formula & space group & system & functional & WF [eV] \\
\hline
Zr-Au-In compound ZrAuIn & P6$_{3}$mc & (11$\bar{2}$0) surface, t$_{film}$ = 4.6 Å & HISS & 4.5 \\